Simulation summary

Compound  Case  Functional  Remark  Binding energy of the W 4f7/2 photoemission line (zero at the Fermi level, calibrated using one measured line) [eV]  W 4f7/2 binding energy shift relative to the substrate peak [eV]  Initial-state contribution to the substrate-referenced tungsten 4f7/2 binding-energy shift [eV]  Final-state contribution to the W 4f7/2 core-level shift relative to the substrate peak [eV]
bare W(110)  surface W atom (bonded to 10 W, and to 2 C of the adsorbate; 0.1 Å above the adsorbate-free surface's top heavy atom) beside intact adsorbed Mo(C6H6)2, coverage 0.88 per nm²  r²SCAN ΔSCF on r²SCAN+rVV10 geometries  its lab check passed, but had no case like this; partly dissociated, with a bond stretched by over 18%  31.11  -0.28  -0.20  -0.08